Simulation summary

| crystal | case | functional | remark | net Bader charge of Rh [e] | total spin moment of the cell [μ_B] |
|---|---|---|---|---|---|
| interstitial Rh in amorphous ZrSiO4 | q = +3, average of the lowest-energy sites of the cells | r2SCAN | a learned potential made the glass | 1.36 | 0.0 |
| interstitial Rh in amorphous Al2SiO5 | q = +1, average of the lowest-energy sites of the cells | r2SCAN | a learned potential made the glass | 0.59 | 1 |